Simulation summary

Formula; Symmetry; Method; Theoretical widest gap in the density of states around E_F [eV]; Theoretical HOMO-LUMO gap [eV]
In2AlPAs2; P3m1; B3LYP; 1.481; 1.481